First-principles data

Compound & Space group & System & Method & Remark & Result \\
\hline
CaMnAsBi & I4/mmm & - & GGA-PBEsol & - & maximum site-projected spin moment 3.452 Bohr magnetons \\
spinel MgCr2S4 & - & - & r²SCAN & - & maximum site-projected spin moment 3.066 Bohr magnetons \\
Fe7Co3Pd3Ni & P4mm & +1.2% biaxial strain in the (001) plane & GGA-PBE & - & maximum site-projected spin moment 3.009 Bohr magnetons; E(ε) − E(0) 1.748 meV/atom; average in-plane stress (tensile positive) 1.541 GPa \\
La2NiSnO6 & Fm-3m & at 10 GPa & r2SCAN+rVV10 & - & maximum site-projected spin moment 1.617 Bohr magnetons \\
Tl2VCS & P-6m2 & spins ferromagnetic & PW91 & doubtful & maximum site-projected spin moment 1.009 Bohr magnetons \\
Ni2WMoO8 & C2/m & - & r²SCAN & - & maximum site-projected spin moment 1.690 Bohr magnetons \\
MnCl2 & C2/m & - & PBE0 & - & maximum site-projected spin moment 4.565 Bohr magnetons \\
MgCuVO4 & Cmcm & - & PBE+U & - & maximum site-projected spin moment 0.000 Bohr magnetons \\